Simulation summary

Within LDA, CuNCO (Cm) (+2.4% [010] uniaxial strain) is found to have an average electron effective mass of 1.61 m₀. Within GLLB-SC, ZrAl4GeS10 (Amm2) (remark: doubtful) is found to have an average electron effective mass of 1.07 m₀. Sn2SeTe (Cm) (-0.5% [100] uniaxial strain) was studied in MS0, where its average electron effective mass equals 0.16 m₀. C4Br2F6Te (C2/c) was studied in r2SCAN+D3(BJ) (remark: doubtful), where its average electron effective mass equals 3.48 m₀. Within r2SCAN-L, Cd4Pb2Se3Te3 (Cm) (at 4.5 GPa) is found to have an average electron effective mass of 0.33 m₀. Within PBEsol, Li3PSe4 (Pmn2_1) is found to have an average electron effective mass of 0.63 m₀. Within HSE06, BiInSb2O8 (I-4) is found to have an average electron effective mass of 1.18 m₀. Within HSE06, orthorhombic ZrSrO3 (Pnma) (+2% (100) biaxial strain) is found to have an average electron effective mass of 0.62 m₀. TiSi2O6 (C2) (ε = +3.6% along [010], all other strain components zero) was studied in PBEsol (remark: doubtful), where its average electron effective mass equals 3.31 m₀. Within TM, AlGaAs2 (P3m1) (keeping the GaAlP2 lattice) is found to have an average electron effective mass of 0.28 m₀. Bi2ScO4Cl (P4/mmm) was studied in HSE06, where its average electron effective mass equals 0.28 m₀. Within r2SCAN, FeCuBr2I2 (P1) (+1% (001) biaxial strain) (remark: doubtful) is found to have an average electron effective mass of 5.32 m₀. Ga4ZnMnO8 (F-43m) (-1% (111) biaxial strain) was studied in PBEsol, where its average electron effective mass equals 0.22 m₀. Ba3SSe2 (P-3m1) was studied in LDA, where its average electron effective mass equals 0.38 m₀. Within HSE06, C4H12F4O2Se2Pb2 (P-1) (at 4.5 GPa) (remark: doubtful) is found to have an average electron effective mass of 0.84 m₀. C8Br8O2Te2 (P-1) was studied in PBEsol, where its average electron effective mass equals 8.81 m₀. AgPbTeF (P4/nmm) was studied in r2SCAN (remark: doubtful), where its average electron effective mass equals 0.29 m₀. SnIn2PbO6 (R-3) was studied in TM, where its average electron effective mass equals 0.29 m₀. Within PBEsol, CaSbAsO6 (P312) is found to have an average electron effective mass of 0.41 m₀. Within PBEsol, Al4GaAs2Sb3 (I-4m2) (-1.5% (001) biaxial strain) is found to have an average electron effective mass of 0.18 m₀. GeSi7 (Cm) (+0.8% biaxial strain in the (010) plane) was studied in r2SCAN (remark: doubtful), where its average electron effective mass equals 0.27 m₀. In the lab, unstrained ZnTe (cubic (Td), F-43m) shows an electron mass of 0.12 m_e (single crystal). wurtzite ZnTe (P6_3mc) (-1.5% (11-20) biaxial strain) was studied in AM05, where its average electron effective mass equals 0.09 m₀. AlGaB2As4 (P1) was studied in r2SCAN, where its average electron effective mass equals 0.20 m₀. C6H4F8N2O6 (P-1) (-1.5% uniaxial strain along [100], other dimensions held) was studied in rVV10, where its average electron effective mass equals 6.58 m₀.